Computed values

At the GFN1-xTB (tight binding) level, HfTi<sub>3</sub>C<sub>4</sub> (C2/m) shows a volume of 10.4 Å³/atom.

According to DFT (PBE), YSc<sub>2</sub>InN<sub>4</sub> (I-4m2) (+2% biaxial strain parallel to (001), zero out-of-plane strain) has an energy difference ΔE with respect to the unstrained lattice of 11.73 meV per atom and an average in-plane stress (tensile positive) of 7.176 GPa.

At the PET-OMat-S (machine-learned potential) level, FePt<sub>2</sub>Pd (Pmmm) (remark: without LO-TO splitting) shows a highest phonon wavenumber at q = 0 (without LO–TO splitting) of 215 cm⁻¹.

At the DFT-LDA level, FeCo3S8 (R-3) (+2% biaxial strain in the (0001) plane, other dimensions held) shows a magnetic moment of 0.25 μ_B/atom.

At the PBE+D3(BJ) level, AlBNAs (P-6m2) shows a lowest zone-center optical phonon frequency (negative if imaginary) of -109.8 cm⁻¹.

According to HSE06 hybrid DFT, SiGeO<sub>4</sub> (Cmmm) has a calculated band gap of 4.97 eV.

According to PET-OMAD-S (machine-learned potential), LiPtInGa (F-43m) (remark: without LO-TO splitting) has a highest phonon wavenumber at q = 0 (without LO–TO splitting) of 318 cm⁻¹.

At the PET-MAD-S 1.6 (machine-learned potential) level, InSi<sub>2</sub>SbO<sub>8</sub> (I-4m2) shows a compression modulus of 204 GPa.

According to PBE+D3(BJ), Bi<sub>2</sub>IBr (Cm) (shear strain of +3% between the [100] and [010] directions) has an electron effective mass of 0.23 m_0.

According to PET-MAD-S 1.6 (machine-learned potential), MgHfZr<sub>2</sub> (Pmm2) (under an applied pressure of 6 GPa) has a volume of 20.8 Å³/atom.

According to DFT-LDA, Sr<sub>2</sub>HfTiO<sub>6</sub> (I4/m) has a crystal density of 6.744 g/cm^3, a mean NN distance of 2.074 Å, a length of lattice vector a of 5.540 Å, a cell length c of 7.985 Å and an avg. NN distance at the Ti site (6 neighbors) of 1.941 Å.

At the r2SCAN meta-GGA level, Cd<sub>3</sub>ZnSe<sub>4</sub> (Pm) shows a relative energy E<sub>rel</sub> (reference: P21 ordering) of 7.023 meV per atom.